First-principles data

Crystal & Space group & Case & Theory & Remark & Result \\
\hline
PdZnAgCu & P4mm & - & PET-OMAD-S (machine-learned potential) & - & enthalpy of formation -0.12 eV per atom \\
LaCaCu2Ga2 & P-3m1 & on the lattice of SrCaCu2Ga2 & DFT-HSE06 & - & calculated bandgap 0.00 eV \\
ZnTiN2 & #156 & constrained to the ZnHfN2 lattice & DFT-HSE06 & - & calculated direct band gap 2.255 eV \\
MoRh3Al2 & #123 & - & SevenNet-l3i5 (machine-learned potential) & - & mean atomic volume 14.1 A^3/atom \\
Si5C & #119 & +0.75% (001) biaxial strain & r2SCAN+D3(BJ) & - & DOS near EF (about ±0.2 eV) 0.028 states/eV per atom \\
ZrTi3S8 & R-3m & - & PET-OMat-S (machine-learned potential) & - & mean atomic volume 20.8 A^3/atom \\
Li2HfCl6 & R-3 & -3% uniaxial strain along [11-20] & optB88-vdW & - & calculated bandgap 4.02 eV \\
SrPbTe2 & #166 & - & DFT-r2SCAN & doubtful & κL perpendicular to c at 300 K 1.189 W m-1 K-1 \\
Pt2AgAu5 & #139 & - & PET-OMAD-S (machine-learned potential) & - & enthalpy of formation 0.02 eV per atom \\
Au2AgInSb & #156 & - & PET-OMat-S (machine-learned potential) & - & C11 81.49 GPa; C12 62.68 GPa; C13 63.16 GPa; C33 76.82 GPa; C44 18.36 GPa \\
HfTiP & #189 & - & PET-MAD-S 1.6 (machine-learned potential) & - & bulk modulus K 141 GPa \\
zinc-blende ZnTe & - & -0.5% (001) biaxial strain & r2SCAN+D3(BJ)+SOC & - & strain energy Es 0.306 meV atom⁻¹; average in-plane stress (σxx + σyy)/2 (tensile > 0) -0.351 GPa \\